Simulation summary

r2SCAN+rVV10 predicts that K3TlNbO3F3 [I4mm, no. 107] has a bulk modulus K of 60 GPa.